Calculated properties

a Si vacancy with added 4 H near the interface of amorphous SiO2 on amorphous InGaZnO4, 1.8 Å into the amorphous SiO2 from interface 1 by HISS (remark: one site in one model; includes a wider rearrangement of the stack; not checked against measurements) → E$_{reaction}$ (passivation, H$_{2}$ reservoir) at E$_{F}$ = E$_{midgap}$ of amorphous InGaZnO$_{4}$, negative for exothermic -8.94 eV
S on Si's site with added H near the interface of pseudomorphic Si0.75Ge0.25 on Si(001), 3.4 Å into the Si from interface 1 by HISS (remark: one site in one model; not checked against measurements) → energy change upon passivation, with atoms supplied by or released as H$_{2}$ molecules and the Fermi energy at the center of the Si$_{0.75}$Ge$_{0.25}$ bandgap (negative when exothermic) -0.37 eV
Fe on Ga's site with added H near the interface of SiO2 on the polar faces of GaN, 3.2 Å into the GaN from interface 1, the Ga face, (0001), of GaN against SiO2 by DFT (r2SCAN) (remark: one site in one model; its depth differs with its charge; not checked against measurements) → energy change upon passivation, with atoms supplied by or released as H$_{2}$ molecules and the Fermi energy at the center of the GaN bandgap (negative when exothermic) 0.01 eV
V_O with 2 added H near the a-HfO$_{2}$/a-SiO$_{2}$ interface, 5.5 Å from interface 1 on the amorphous SiO$_{2}$ side by hybrid DFT (HSE06) (remark: one site in one model; not checked against measurements) → E$_{reaction}$ (passivation, H$_{2}$ reservoir) at E$_{F}$ = E$_{midgap}$ of amorphous HfO$_{2}$, negative for exothermic 0.26 eV
V_O with 2 added H near the a-Al$_{2}$O$_{3}$/a-SiO$_{2}$ interface, 2.6 Å from interface 1 on the amorphous Al$_{2}$O$_{3}$ side by hybrid DFT (HSE06) (remark: one site in one model; a nearby site is lower; a lower state of another sort isn't counted; a lower structure may be missing; the passivant doesn't stay bonded at the defect; includes a wider rearrangement of the stack; not checked against measurements) → E$_{reaction}$ (passivation, H$_{2}$ reservoir) at E$_{F}$ = E$_{midgap}$ of amorphous Al$_{2}$O$_{3}$, negative for exothermic -1.17 eV
O on N's site with added H near the interface of pseudomorphic Al0.25Ga0.75N on GaN(0001), 4.2 Å into the GaN from interface 1, the Ga face, (0001), of GaN against Al0.25Ga0.75N by DFT (r2SCAN) (remark: one site in one model; the passivant doesn't stay bonded at the defect; not checked against measurements) → energy change upon passivation, with atoms supplied by or released as H$_{2}$ molecules and the Fermi energy at the center of the GaN bandgap (negative when exothermic) 1.44 eV
B_Si + H near the 4H-SiC/SiO$_{2}$ interface (polar faces), 3.7 Å deep in 4H-SiC, interface 1, Si-face (0001) 4H-SiC/SiO$_{2}$ by DFT (r2SCAN) (remark: one site in one model; not checked against measurements) → energy of the passivation reaction with atoms taken from or returned to H$_{2}$ molecules, for a Fermi level in the middle of the 4H-SiC band gap (negative when exothermic) -0.40 eV
tungsten on the gallium site with added hydrogen near the interface of a-HfO$_{2}$ on a-InGaZnO$_{4}$, 1.4 Å from interface 1 on the amorphous InGaZnO$_{4}$ side by hybrid DFT (HSE06) (remark: one site in one model; includes a wider rearrangement of the stack; an unsure charge correction; not checked against measurements) → E$_{reaction}$ (passivation, H$_{2}$ reservoir) at E$_{F}$ = E$_{midgap}$ of amorphous InGaZnO$_{4}$, negative for exothermic -2.04 eV
V_O + H near the interface of a-La$_{2}$O$_{3}$ on a-SiO$_{2}$, 0.5 Å from interface 1 on the amorphous La$_{2}$O$_{3}$ side by DFT (r2SCAN) (remark: one site in one model; not checked against measurements) → E$_{reaction}$ (passivation, H$_{2}$ reservoir) at E$_{F}$ = E$_{midgap}$ of amorphous La$_{2}$O$_{3}$, negative for exothermic -1.22 eV
V_O–H complex near the Si(001)/SiO$_{2}$ interface, 0.3 Å on the silicon side of interface no. 1 by hybrid DFT (HSE06) (remark: one site in one model; not checked against measurements) → passivation energy relative to H$_{2}$ molecules (negative if exothermic) with the Fermi level at Si midgap 0.93 eV
an N dangling bond (backed by two Si and one Ga) with added H near the interface of Si3N4 on the polar faces of Al0.25Ga0.75N, 1.1 Å into the amorphous Si3N4 from interface 1, the metal face, (0001), of Al0.25Ga0.75N against Si3N4 by HISS (remark: one site in one model; a lower structure may be missing; not checked against measurements) → energy change upon passivation, with atoms supplied by or released as H$_{2}$ molecules and the Fermi energy at the center of the Al$_{0.25}$Ga$_{0.75}$N bandgap (negative when exothermic) -1.90 eV